Computed values

crystal, space group, system, theory, remark, formation energy [eV atom⁻¹], measured
ordered GaTe0.5S0.5, #12, -, SCAN+rVV10, -, -0.50, -
ordered Mg0.6Zn0.4O, #166, -, GAM, -, -1.79, -
SeSn2Te3Zn2, #160, -, HSE, doubtful: it includes the strain energy of another functional's geometry, -0.29, -
TaPt2, Immm, -, PET-OMAD-S (machine-learned potential), -, -0.76, -
GeSY, #129, -, r2SCAN+SOC, -, -1.55, -
MgSSe2Zn2, #36, -, vdW-DF2, -, -1.11, -
SSe2TeZn4, #115, -, PET-OMat-S (machine-learned potential), -, -0.65, -
Cu3HgS3Te, #160, -, GGA-PBEsol, -, -0.14, -
AsGeNi5, #123, -, BEEF-vdW, -, -0.24, -
ZrIrCoAl, F-43m, -, SevenNet-l3i5 (machine-learned potential), -, -0.71, -
B-tantala, #15, -, SevenNet-l3i5+D3(BJ) (machine-learned potential), -, -2.84, Ta2O5 (phase not stated): formation enthalpy -489 kcal/mol (298 K)
GeNaP, #186, -, WC, -, -0.31, -
CaPbSe2, #166, -, GGA-PBEsol, -, -1.27, -
Cd2Hg2SeTe3, #160, -, GGA-PBEsol, -, -0.29, -
SbYZn6, #123, -, HSE, -, -0.01, -
BiLi2PSr2, #187, -, r²SCAN, -, -1.03, -
CdZn3TeSSe2, Amm2, -, GGA-PBEsol, -, -0.53, -
Pb4SSe2Te, #65, -, LDA, -, -0.50, -
CaSnO3, Cmcm, -, MACE-MPA-0 (machine-learned potential), -, -2.38, -
AlLuO8Ta2, #65, -, r2SCAN+rVV10, -, -3.33, -
AgAl3CuIr, #10, -, GGA-PBEsol, -, -0.28, -
LiSe2Y, #141, -, WC, doubtful: it includes the strain energy of another functional's geometry, -1.72, -
CsCuSe, #63, -, optPBE-vdW, -, -0.80, -
In2AlGaS2Se2, Pm, -, rVV10, -, -0.63, -
As2SSe2, #12, -, vdW-DF2, -, -0.13, -
Ca2MgO3, #71, -, GGA-PBEsol, -, -2.89, -
NiRhY, #74, -, GGA-PBEsol, -, -0.61, -
Mo2AuC, R3m, -, GGA-PBEsol, -, -0.03, -
CuAgAl2O4, P-3m1, 2 + 2 superlattice, r²SCAN, -, -2.28, -
ordered Ga0.6Al0.4Sb, #5, -, HSE, -, -0.26, -
ordered Ba0.5Sr0.5Si2, #20, -, r²SCAN, -, -0.43, -
N4NbTaV2, #25, -, LDA, -, -1.51, -